| Crystal | Symmetry | Case | Method | max. long-lived d moment (PM state) [μB] | Largest instantaneous d-shell moment m_inst [μB] | Quasi-particle mass in units of the bare band mass |
|---|---|---|---|---|---|---|
| Al4Ni | I4/mmm | (110) surface, thickness t = 3.9 Å | PBEsol+DMFT | 0.037 | 0.927 | 1.048 |